Cs₂PuTa₃O₁₂ [R3̄m] | r2SCAN shifted to the HSE06 gap | refractive index in the long-wavelength limit 2.17 | high-frequency dielectric constant 4.72 | n(589 nm) 2.32 | optical birefringence (λ → ∞) 0.006 | birefringence value (Δn) at λ = 589 nm 0.032 | direct absorption onset at α = 1 μm⁻¹ 2.62 eV
Tl₂BaCr₂O₈ [R3̄m] | r2SCAN shifted to the HSE06 gap | refractive index in the long-wavelength limit 2.19 | high-frequency dielectric constant 4.81 | n(589 nm) 2.30 | optical birefringence (λ → ∞) 0.024 | birefringence value (Δn) at λ = 589 nm 0.043 | constringence 14